DFT results

| crystal | case | theory | remark | E$_{mix}$ (reference: As$_{2}$Se$_{3}$ and As$_{2}$S$_{3}$ sheets of the same type) [meV/atom] |
|---|---|---|---|---|
| ordered As$_{2}$Se$_{0.5}$S$_{2.5}$ | 2D slab | revTPSS | doubtful: it includes the strain energy of another functional's geometry | -4.293 |
| ordered As$_{2}$Se$_{1.5}$S$_{1.5}$ | 2D slab | GGA-PBE | doubtful: it includes the strain energy of another functional's geometry | 2.015 |